Simulation summary

Formula	Symmetry	Case	Functional	Remark	Result
diamond cubic Si	Fd-3m	S on Si's site next to interstitial Ni, charge +1, spin 1/2, about C1 symmetry, nucleus: Si with 1 Ni at 2.28 Å and 3 Si at 2.31 to 2.34 Å, 2.28 Å from the atom with the most spin	HSE06	-	spin-up minus spin-down electron count in the atom's Voronoi cell 0.178 electrons; local s-channel spin population (PAW-sphere projection) 0.005 electrons; integrated p spin density inside the atomic PAW sphere 0.067 electrons; Nd↑ − Nd↓ in the atom's PAW sphere -0.001 electrons
magnesia	-	silver-on-magnesium substitution, charge +2, spin 1/2, about D4h symmetry, nucleus: Mg with 6 O at 2.05 to 2.17 Å, 3.03 Å from the atom with the most spin, mean of 8 alike	HSE06	-	spin-up minus spin-down electron count in the atom's Voronoi cell -0.002 electrons
baddeleyite-type hafnium dioxide	-	complex formed by a titanium-on-hafnium substitution and a fluorine interstitial defect, charge -2, spin 1/2, about C1 symmetry, nucleus: Hf with 7 O at 2.06 to 2.24 Å, 3.37 Å from the atom with the most spin	DD-PBE0 on HSE06 geometries	-	spin-up minus spin-down electron count in the atom's Voronoi cell 0.003 electrons
α-quartz SiO2	P3221	Ga on Si's site next to interstitial K, charge +1, spin 1/2, about C1 symmetry, nucleus: Si with 4 O at 1.59 to 1.63 Å, 3.89 Å from the atom with the most spin	DD-PBE0 on HSE06 geometries	HSE06, which gave the structure, may spread the hole too far	spin-up minus spin-down electron count in the atom's Voronoi cell 0.001 electrons
ordered Hf0.5Zr0.5O2	Pc, No. 7	complex formed by a gallium-on-hafnium substitution and a hydrogen interstitial defect, polar orthorhombic phase, Hf and Zr in alternate (001) planes, charge -1, spin 1/2, about C1 symmetry, nucleus: Hf with 7 O at 2.05 to 2.25 Å, 3.39 Å from the atom with the most spin	r2SCAN on HSE06 geometries	this charge is never the stable one	spin-up minus spin-down electron count in the atom's Voronoi cell 0.004 electrons
β-gallia	-	complex formed by a titanium-on-gallium substitution and a hydrogen interstitial defect, charge +1, spin 1/2, on the Ga site with 6 O at a mean 2.00 Å, about C1 symmetry, nucleus: Ga with 4 O at 1.83 to 1.86 Å, 3.33 Å from the atom with the most spin	DD-PBE0 on HSE06 geometries	-	spin-up minus spin-down electron count in the atom's Voronoi cell 0.003 electrons
germanium	-	substitutional vanadium dopant, at the measured lattice, charge -1, spin 1, about Td symmetry, nucleus: Ge with 4 Ge at 2.45 Å, 8.0 Å from the atom with the most spin, mean of 12 alike	DD-PBE0 on HSE06 geometries	-	spin-up minus spin-down electron count in the atom's Voronoi cell -0.002 electrons
hexagonal lanthanum(III) oxide	P-3m1, No. 164	complex formed by a silicon-on-lanthanum substitution and a vacant oxygen site, charge +2, spin 1/2, on the O site with 6 La at a mean 2.73 Å, about Cs symmetry, nucleus: Si with 4 O at 1.65 to 1.68 Å, part of the defect, 6.0 Å from the atom with the most spin	PBEsol on HSE06 geometries	-	spin-up minus spin-down electron count in the atom's Voronoi cell 0.001 electrons